Computed values

At the DFT (r2SCAN) level, an In atom (neighbours O at 2.05, 2.09, 2.12, 2.21, 2.40 and 2.42 Å; nearest metal Zn at 3.12 Å; 3.22 Å from the defect) at interstitial H (charge 0; as H on metal; nearest metals Zn at 1.8 Å, Ga at 2.2 Å, Zn at 2.4 Å, Zn at 2.6 Å and Ga at 2.7 Å) in amorphous InGaZnO4 quenched at 3 K/ps (remark: a learned potential made the glass; this method's Ga and In couplings were 30 to 70% too small in two measured radicals; the isotropic part lacks core polarization; this form is never the stable one in HSE06) shows an isotropic part of the ¹¹⁵In hyperfine tensor of -28.5 MHz, a principal ¹¹⁵In hyperfine coupling constant of least magnitude of -27.4 MHz, an intermediate-magnitude principal value of the ¹¹⁵In hyperfine tensor of -28.1 MHz and a ¹¹⁵In hyperfine interaction along the principal axis of strongest coupling of -29.9 MHz.